{"formula": "Al2TeS2", "sg": "Cc", "xc": "r2SCAN", "crystallographic density Dx [g/cc]": 3.23, "energy relative to competing phases [meV/atom]": 76, "cohesion energy [eV per atom]": 4.03}